* Ba2AuP in R3m: DFT-PBEsol G_VRH 13.84 GPa, modulus of elasticity (Hill average) 35.87 GPa, C11 46.36 GPa, C12 22.46 GPa, C13 19.89 GPa